Calculations on rock-salt HfN [Fm-3m] with GGA-PBE yield a density of states within about 0.4 eV of the Fermi energy of 0.282 states/eV per atom. With GGA-PBE, we obtain for tetragonal Cu-Ir compound CuIr [P4/mmm] (1/1 superlattice) a formation energy per atom of 0.27 eV atom⁻¹. With PW91, we obtain for monoclinic Ru-Pt-Ir-Co compound RuPtIr2Co2 [Pm] (1/1 superlattice) a net magnetic moment μ of 0.50 μ_B/atom. With PBEsol+D3(BJ), we obtain for a sheet of InGaS2 (two layers, parallel, S over In) (remark: doubtful) an E_vac − E_VBM of 6.25 eV. Calculations on a two-dimensional crystal of BSb (bilayer, 180° twist, Sb on top of Sb) with rev-vdW-DF2 (remark: doubtful) yield a spacing d between monolayer centers in the bilayer of 3.947 angstrom. With r2SCAN+rVV10, we obtain for orthorhombic FeWSi2 (iron tungsten silicide) [Amm2] a density of states within about 0.4 eV of the Fermi energy of 0.459 states/eV per atom, a degree of spin polarisation around EF of 9.29 % and a max. atomic spin moment ms of 1.669 Bohr magnetons. With r2SCAN meta-GGA, we obtain for monoclinic Cd3SSeTe [Cm] (remark: doubtful: it includes the strain energy of another functional's geometry) a formation energy per atom of -0.69 eV atom⁻¹. With SevenNet-0 (machine-learned potential), we obtain for monoclinic HfTiTa2N4 (hafnium titanium tantalum nitride) [P2/m] a Debye temperature derived from elastic moduli of 398.4 K.